TiO2/GeO2 superlattice (rutile phase, (100) stacking), repeating sequence of 5 then 1 cation planes, unstressed cell by PBEsol (remark: not checked against measurements) → formation energy from 0.833 rutile TiO2 and 0.167 rutile GeO2 1.9 meV per formula unit